First-principles data

Formula & Space group & Case & Functional & Remark & Result & measured \\
\hline
V (110)/TiN (110) stack & - & - & r2SCAN+rVV10 & - & work of separation (WoS) 4.47 J m-2; work of adhesion (limited to the metal's work of cohesion) 4.47 J m-2; contact angle (CA) 58.1 °; equilibrium interfacial distance d_0 1.40 Å & - \\
Im-3m Fe(111) on R-3m MgAl2Se4(0001) & - & - & r2SCAN+rVV10 & - & shortest interatomic distance across the interface 2.48 Å; interfacial dipole energy 0.282 eV & - \\
rhombohedral ZrCl₂ (0001) on top of cubic BaS (100) & - & - & r2SCAN+rVV10 with HSE06 band edges & - & barrier height for holes going from the film to the substrate 0.505 eV; barrier height for electrons going from the substrate to the film -1.19 eV & - \\
Ir (111)/Ta₂O₅ (110) stack & - & - & r2SCAN+rVV10 & this method failed a lab check: a work of adhesion's change between two substrates & work of separation (WoS) 1.39 J m-2; work of adhesion (limited to the metal's work of cohesion) 1.39 J m-2; contact angle (CA) 121 ° & - \\
trigonal SrSb₂O₆ (101̄1)/rhombohedral Al₂O₃ (011̄2) stack & - & - & r2SCAN+rVV10 & - & work of interfacial separation 1.69 J m-2; shortest interatomic distance across the interface 1.80 Å; interfacial dipole energy 0.233 eV & - \\
Sn(100) on Sc2O3(110) (bixbyite structure) & - & - & r2SCAN+rVV10 with HSE06 band edges & - & n-SBH 2.00 eV & - \\
B2 MnNi & Pm-3m & double counting: fixed, kelvin: 600 & r2SCAN+DMFT at 600 K with a fixed double counting, paramagnetic & - & paramagnetic DMFT band gap 0.0 eV; largest screened local moment along one axis from paramagnetic DMFT 3.56 μB; largest instantaneous local magnetic moment along one axis from DMFT 3.71 μB & MnNi (L1_0, P4/mmm): band gap 0 eV (a metal, no gap) \\
Ti₃O₄ & I4/mmm & partner: Cu(001), face: (0 0 1) & DFT (r2SCAN) & - & r2SCAN work of adhesion to Cu(001) 1.00 J m-2 & - \\